Computed values

Task: estimate the DFT (r2SCAN) result for an O atom (bonded to 2 In and 1 Ga; 3.51 Å from the defect) at an O vacancy (charge 0; the missing O was bonded to 2 In and 2 Zn; nearest metals Zn at 1.7 Å, In at 1.9 Å, In at 2.1 Å, Zn at 2.6 Å and Zn at 3.2 Å) in a-InGaZnO4 model prepared by cooling at 270 K/ps (remark: not checked against measurements; a learned potential made the glass; with the core hole its sign may differ).
Answer: initial-state O 1s core-level binding energy shift relative to the O average in the defect-free film -0.06 eV and initial-state O 1s core-level binding energy shift relative to the same atom in the defect-free structure -0.13 eV